Simulation summary

| Compound | Space group | Case | Functional | Result |
|---|---|---|---|---|
| LiNi6In13 | I-4m2, no. 119 | - | r²SCAN | net magnetization 0.00 μ_B/atom |
| CuAl | Pm-3m, no. 221 | - | r²SCAN | net magnetization 0.00 μ_B/atom |
| MgScHfN3 | C2/m | (131) surface | r²SCAN | ionisation energy 4.03 eV |
| Ca3Mg5F16 | P2/c, no. 13 | (110) facet | r2SCAN+rVV10 | specific surface energy 0.88 J/m^2 |